Formula & Case & Theory & Remark & Result \\
\hline
atomic F adsorbed on α-cristobalite SiO2(101) with 4.9 Cl per nm² & coverage 0.61 per nm² & r2SCAN+rVV10 & at best metastable, as a reacted form is lower in r2SCAN+rVV10 & adsorption-induced deformation energy of the surface 0.08 eV; adsorbate-surface interaction energy E_int at the adsorbed geometry -0.74 eV; adsorption energy contribution from nonlocal vdW correlation -0.08 eV; change in zero-point energy upon adsorption 0.03 eV; maximum adsorbate vibrational wavenumber (harmonic approximation) 251 cm^-1 \\
HNMe2 adsorbed on amorphous Al2O3 with 7.2 F per nm² & coverage 0.90 per nm², intact & r2SCAN+rVV10 & one small patch, and a learned potential made the glass; the surface is metastable, as it has a lower form & adsorption-induced deformation energy of the surface 0.59 eV; adsorbate preparation energy 0.06 eV; adsorbate-surface interaction energy E_int at the adsorbed geometry -2.71 eV; adsorption energy contribution from nonlocal vdW correlation -0.24 eV \\